First-principles data

According to PBE0-D3(BJ) on r2SCAN+rVV10 geometries, the reaction Si-N + H2O → Si-OH + H-N of one molecule with one Si-N bond in hydrogenated amorphous silicon nitride (SiN:H) with 20% H (modelled as Si44N62H26) (lowest found in a search over such bonds) (remark: barely checked against measurements; the glass is a bond-switching model; probably about 0.2 eV too low, to judge by coupled cluster on molecules; includes a lasting rearrangement of the glass) has a transition state energy E_TS (referenced to the free gas and pristine glass) of -0.04 eV. At the hybrid DFT (HSE06) level, the Cu_Ga defect in beta-Ga2O3 (No. 12) (charge 0, spin 1, on the Ga site with 6 O at a mean 2.00 Å, about Cs symmetry, nucleus: O with 3 Ga at 1.87 to 2.08 Å and 1 Cu at 1.98 Å, 1.98 Å from the atom with the most spin) shows a ¹⁷O A_iso of -26.3 MHz, a uniaxial hyperfine constant b of the oxygen-17 nucleus (A∥ = a + 2b) of -13.1 MHz, a net unpaired spin inside the atomic Voronoi polyhedron of 0.145 electrons, an atomic s spin population ρ_s (PAW sphere) of 0.007 electrons and a l = 1 component of the spin population in the atom's PAW sphere of 0.126 electrons. According to r2SCAN+rVV10, a freestanding (-111)-oriented monoclinic HfO2 (P21/c) thin film with a thickness of 3 cation layers (4 O per face in a 44 Å² surface unit cell, each replaced with 2 F) (remark: not checked against measurements) has a layer-averaged bond length for cation layer 1 (layer 1 outermost, both faces averaged) of 2.097 Å and a layer-averaged bond length for cation layer 2 (layer 1 outermost, both faces averaged) of 2.118 Å. According to detailed balance with unit sticking on RPBE//rev-vdW-DF2, cyclo[CH2CH2CH2CHCH] adsorbed on Ru(10-15) (remark: the same calculation in rev-vdW-DF2 missed its lab check on binding energies) has a log10 of the rate constant for desorption in s⁻¹ at 200 °C of 9.0, a log10 of the rate constant for desorption in s⁻¹ at 300 °C of 10.5 and a log10 of the rate constant for desorption in s⁻¹ at 400 °C of 11.5. According to r2SCAN+rVV10, MeOH adsorbed on AlN(0001), with NH2 on three in four of the top Al atoms and NH3 on the rest (coverage 1.00 × 10¹⁴ cm⁻², molecular state) (remark: the slab has an unscreened polarization field) has a shortest hydrogen bond donated by the adsorbate's O-H group, H···N distance of 1.89 Å, a largest change in oxygen-hydrogen bond length on adsorption of 0.022 Å, a largest change in carbon-hydrogen bond length on adsorption of 0.008 Å and a largest change in carbon-oxygen bond length on adsorption of -0.005 Å. According to r2SCAN on r2SCAN+rVV10 geometries, a surface Ga atom (bonded to H and 3 O; 1.9 Å below the adsorbate-free surface's top heavy atom) beside reacted SiH(NMe2)3 (split into C6H18N3Si (on O and Zn) and H (on Ga)) on bare a-InGaZnO4 (coverage = 0.86/nm2) (remark: one small patch, and a learned potential made the glass; other products may be lower) has a net Bader charge of the gallium atom in the ground state of 1.59 e and a Bader charge of Ga with the core hole (hole charge included) of 1.97 e. At the rev-vdW-DF2//r2SCAN+rVV10 level, the reaction SiH2(g) + Cl* → SiH2Cl* (insertion in a surface bond) at a surface Si atom that is rebonded to a step on stepped Cl-covered Si(001)-(2×1) with SB steps of the rebonded type (4.73 nm² slab cell) (remark: not checked against measurements; a structure isn't fully relaxed) shows an adsorption energy prior to reaction, negative for binding of -1.71 eV and an energy of the product at the best site found, relative to the separated reactants of -2.80 eV. At the transition-state theory on r2SCAN+rVV10 level, the reaction AlMe3 → AlMe2* + Me* (AlMe3 = trimethylaluminium) at a full inhibitor layer of acetic acid (bound by AcOH + OH* → C2H3O2* + H2O; 5.4 per nm²), less one molecule per cell, on amorphous Al2O3 with 7.2 OH per nm² (1.11 nm² cell, gas at 10 Pa) (remark: not checked against measurements; from a constrained structure, not a true saddle; one patch of a glass that a learned potential made; the reference layer relaxed to a lower form; the slab has a lower form; with estimated vibrations) shows a log10 of the frequency factor for reaction of the adsorbed molecule in s⁻¹ at 250 °C of 12.6 and a base-10 logarithm of the unimolecular rate constant from the adsorbed state in s⁻¹ at 250 °C of -12.0. At the rev-vdW-DF2//r2SCAN+rVV10 level, the removal of one surface atom as MoBr5(g) on bare Mo(110) following bromine adsorption, 10.7 × 10¹⁴ cm⁻² Br added (lateral cell area of 0.84 nm²) (remark: not checked against measurements; an upper bound) shows an E_rem, lowest value among the sites found, any ligands sourced from the surface of 4.91 eV. At the RPBE on r2SCAN geometries level, the Ga_Ti defect in TiSi2 (No. 70) (remark: not checked against measurements) shows a Ga impurity formation energy, referenced to bulk Ga and bulk Ti of 3.77 eV. At the optB88-vdW//r2SCAN+rVV10 level, the reaction [C4H7O]* + Hf(NMe2)4 → NMe2* + [C4H7O]Hf(NMe2)3* (Hf(NMe2)4 = tetrakis(dimethylamido)hafnium) at a full inhibitor layer of butanal (bound by butanal → C4H7O* + ½ H2; 4.0 per nm²) on bare W(110) surface (lateral cell area: 1.48 nm²) (remark: not checked against measurements; from a constrained structure, not a true saddle) shows a ΔE_TS (vs. separated reactants) of 3.26 eV and a reaction barrier from the adsorbed state of 4.17 eV. According to RPBE//rev-vdW-DF2, splitting of chemisorbed CH3NH into adsorbed CH2NH and a hydrogen adatom on Al-terminated θ-CuAl2(001) (remark: the barrier may be too low, as DFT didn't follow the whole path) has an E_a from the adsorbed reactant of 1.35 eV. At the DFT (r2SCAN) level, a Ga atom (neighbours O at 1.83, 1.84, 1.84 and 1.91 Å; nearest metal Zn at 3.03 Å; 2.52 Å from the defect) at interstitial H (charge +1; as a hydroxyl; nearest metals Zn at 2.2 Å, Ga at 2.5 Å, Ga at 2.8 Å, Zn at 2.8 Å and In at 3.0 Å) in amorphous phase of In-Ga-Zn-O with 3:1:2 cation stoichiometry (remark: not checked against measurements; a learned potential made the glass; without the cell's charged background, about 0.2 eV higher per unit of positive charge; with the core hole its sign may differ) shows an initial-state Ga 1s core-level binding energy shift relative to the Ga average in the defect-free film of 0.12 eV and a Ga 1s BE shift (initial state only, same atom, defective minus pristine) of 0.27 eV. According to optB88-vdW//rev-vdW-DF2, an adlayer of Al(CH3) on Ir(211) (1.09 nm² cell) (remark: not checked against measurements; a forced packing, past saturation) has an E_f per adsorbate at 11.9 nm⁻² (average, referenced to Al(s), CH4(g) and H2(g)) of -1.15 eV and an E_f per adsorbate at 12.8 nm⁻² (average, referenced to Al(s), CH4(g) and H2(g)) of -0.91 eV. According to CCSD(T)//ωB97X-D3(BJ), the gas-phase dissociative ionization e⁻ + Fe(CO)4 → Fe(CO)3⁺ + CO + 2 e⁻ (remark: not checked against measurements; a large triples correction; a ground state's spin is unsure) has a reaction threshold energy from thermochemistry at 0 K of 8.76 eV. According to transition-state theory on r2SCAN+rVV10 (no better than guessing on published processes), the initial uptake of bis(ethylcyclopentadienyl)ruthenium after the inhibitor aniline (100 Pa; a full layer wherever it stays) on bare Ru(0001) vs. monoclinic ZrO2(-111) hydroxylated to 4.5 nm⁻² bridging OH (precursor pressure of 10 Pa) (remark: this method missed its lab check on sticking probabilities; first steps on ideal surfaces, not a film's selectivity; this approach missed its lab check on selectivity; uptake on Ru(0001) may be too high) has a log10(R_Ru(0001)/R_ZrO2) for uptake at 150 °C of 18.5. At the hybrid DFT (HSE06) level, a threefold-coordinated Si with two O and one Si neighbours and an unpaired dangling bond, near the SiO2/Si(111) interface (distance from interface 1 into the amorphous SiO2: 1.4 Å) (remark: one site in one model; this method missed its lab check) shows an isotropic Si-29 hyperfine coupling constant of the atom with the largest spin density, charge state 0 of -663.7 MHz. At the r2SCAN+rVV10 level, the reaction Si-C + NH3 → Si-NH2 + H-C of one molecule with one Si-C bond in non-crystalline SiCN hydrogenated to 21 at.% H (cell formula Si46N32C26H28) (for a single site chosen for its low-energy transition state, bond length 1.96 Å, the Si under attack bound to 1 H and 3 C and the departing C to 4 Si, Si–C–Si angles to the bond 87°, 99° and 117°) (remark: the glass is a bond-switching model; other bonds change too; this glass's gap and easiest reactions may be those of defects; the highest of 2 saddles; rough, as the saddle's unstable mode wasn't resolved) shows a change in zero-point energy from the isolated gas molecule and empty glass to the transition state of 0.13 eV. At the r2SCAN-D4//ωB97X-D3(BJ) level, gaseous HfBr2 (name: hafnium dibromide) shows a S–T gap E_triplet − E_singlet (without ZPVE) of 0.17 eV. At the RPBE on rescaled r2SCAN geometries level, the bound vacancy–hydrogen pair in Ti (No. 194) (H adjacent to 5 Ti, relative to the vacancy-free host and H2 gas) (remark: not checked against measurements) shows a dissolution energy neglecting zero-point vibrations of 1.51 eV and a solution energy including r2SCAN zero-point energy of 1.57 eV. At the ωB97M-V//ωB97X-D3(BJ) level, gaseous InMe2(OCH2CF3) (name: dimethyl(2,2,2-trifluoroethoxo)indium) (remark: not checked against measurements) shows an IP_vert of 9.54 eV, an adiabatic ionization potential of 8.68 eV, an adiabatic electron affinity EA_ad of 0.75 eV and an E(neutral) − E(anion) at the anion's equilibrium geometry of 1.80 eV. According to r2SCAN-D4//ωB97X-D3(BJ), gaseous SeS (name: selenium monosulfide) (remark: not checked against measurements) has an IP_vert of 9.31 eV, an adiabatic ionization potential of 9.28 eV, a vertical electron affinity EA_v of 1.51 eV and an E(neutral) − E(anion) at the anion's equilibrium geometry of 1.78 eV. At the r2SCAN-D4/SMD//B3LYP-D4 level, the aqueous cleavage of the Zn-O bond of Zn(OH)(H2O)2-OZn(OH)(H2O)2 (a cluster model of an oxide of In, Ga, Zn or Sn, such as IGZO or ITO) by acid hydrolysis with H3O⁺ (3 further explicit waters, etchant at 1 mol/L, hydrolysis) (remark: this method missed its lab check; a structure keeps a stray imaginary mode; the metal has fewer neighbors than in many solids, so may react far more easily than its film; the metal may hold too few waters; ωB97M-V's barriers on metals are below measured ones; forms with a further bridge, which can be much lower, were left out) shows a Gibbs free energy barrier at 25 °C (largest rise from the reactants or any preceding minimum) of 23.9 kJ mol⁻¹ and a per-bond log10 TST rate (rate in s⁻¹) for 1 M etchant at T = 25 °C of 8.6. According to CCSD(T)//ωB97X-D3(BJ), the gas-phase dissociation α-terpinene → C10H15 (SMILES C[C](C)C1=CC=C(C)CC1) + H (parent molecule: 1-isopropyl-4-methyl-1,3-cyclohexadiene) (remark: not checked against measurements) has a 0 K bond dissociation energy of 3.36 eV. According to r2SCAN+rVV10, the etch step (*O)2SiF2 + H2O(g) → (*O)SiF2(OH) + *OH (H2O breaking the Si-O back bond; once the site has reacted with 1 HF) on amorphous SiO2 (4.1 OH/nm²) (1.45 nm² cell, Si site starting with 1.57 and 1.57 Å bonds to F and 1.61 and 1.61 Å bonds to O) (remark: one patch of a glass that a learned potential made; one site of one small amorphous model; the surface is metastable, as it has a lower form) has a zero-point energy correction to the activation barrier, relative to the adsorbed state of -0.11 eV, a ZPE correction to E_TS (referenced to separated reactants) of 0.00 eV, a zero-point energy correction to the pre-reaction adsorption energy of 0.11 eV and a ΔZPE of reaction (separated reactants → product) of 0.08 eV. According to PBEsol ΔSCF on r2SCAN+rVV10 geometries, a C atom (bonded to H, N and C; one of 2 alike) of intact adsorbed pyridine on NH2/NH-terminated a-Si3N4 (4.3 NH2 nm⁻², 4.3 NH nm⁻²) (coverage = 0.86/nm2) (remark: its lab check passed, but had no case like this; one small patch, and a learned potential made the glass; the surface is metastable, as it has a lower form; less sure, as electrons probably drifted into a level that the hole pulls down) has a C 1s binding energy (referenced to the vacuum level of the adsorbate-free surface, calibrated to one measured line) of 290.14 eV. According to r2SCAN+rVV10, Sc-doped wurtzite AlN with Sc on 27.1% of cation sites (zero stress, single Al35Sc13N48 SQS, monodomain state) has a piezoelectric tensor component e33 at fixed internal coordinates of -0.51 C m⁻², an e33 − e33^(0), with e33^(0) the clamped-ion term of 2.75 C m⁻² and a frozen-ion elastic constant C33 of 382 GPa. According to B2GP-PLYP-D3(BJ)//ωB97X-D3(BJ), gaseous Mo(C4H6)⁻ (sextet, anion of: (butadiene)molybdenum) (remark: the doublet is spin-contaminated, so the true gap may differ much; a ground state's spin is unsure) has an electronic energy of the doublet state relative to the sextet state of -0.08 eV. According to r2SCAN ΔSCF, the O atom (of those within 4 Å) whose 1s level changes most at an O vacancy (charge +2) in amorphous In-Ga-Zn oxide (In:Ga:Zn = 2:1:3) (remark: not checked against measurements; a learned potential made the glass; without the cell's charged background, about 0.2 eV higher per unit of positive charge; some sites include a lasting rearrangement of the glass) has a mean O 1s core-level binding-energy shift over 8 sites (relative to the O mean in the defect-free film) of 0.32 eV, an O 1s core-level binding energy shift relative to the O average in the defect-free film (minimum over 8 sites) of -0.26 eV and an O 1s binding energy minus its mean over O atoms in the defect-free film, highest of 8 sites of 1.17 eV. According to PBEsol + dilute-defect thermodynamics, NiSi2 (No. 225) (0.2 at.% Ni-rich) (remark: the same calculation in r2SCAN missed its lab check on diffusion in compounds; which defect holds an off-stoichiometry is unsure) has an effective activation energy for Ni vacancy-mediated diffusion at 300 °C (formation + migration) of 3.63 eV, an effective activation energy for Si vacancy-mediated diffusion at 300 °C (formation + migration) of 1.72 eV, a Q_eff (300 °C, Ni antisite-vacancy pair, formation + migration) of 2.11 eV, an effective activation energy for divacancy-mediated diffusion at 300 °C (formation + migration) of 3.28 eV, an effective activation energy for diffusion via the Ni interstitial at 300 °C (formation + migration) of 3.17 eV and an effective activation energy for diffusion via the Si interstitial at 300 °C (formation + migration) of 4.44 eV. According to DD-PBE0 + transition-state theory with r2SCAN prefactors, amorphous indium zinc oxide (In:Zn = 2:1 in atomic ratio) with interstitial hydrogen (realization no. 3 of the 168-atom cell) (remark: a learned potential made the glass; the activation energy is too high, to judge by measurements) has a log10 of the defect diffusivity in cm²/s, charge +1, 100 °C of -24.0, a log10 of the defect diffusivity in cm²/s, charge +1, 200 °C of -19.4, a log10 of the defect diffusivity in cm²/s, charge +1, 300 °C of -16.3 and a log10 of the defect diffusivity in cm²/s, charge +1, 400 °C of -14.2. At the r2SCAN on r2SCAN+rVV10 geometries level, a surface N atom (bonded to 4 Ta, and to Si of the adsorbate; 0.4 Å above the adsorbate-free surface's top heavy atom) beside reacted SiMe3(NMe2) (split into C3H9Si (on N) and C2H6N (on Ta)) on distorted form of the adsorbate-free c-TaN(100) surface (coverage = 0.65/nm2) (remark: the thin slab distorts; the surface is metastable, as it has a lower form; other products may be lower) shows a net Bader charge of the nitrogen atom in the ground state of -1.88 e and a Bader charge of N with the core hole (hole charge included) of -1.55 e.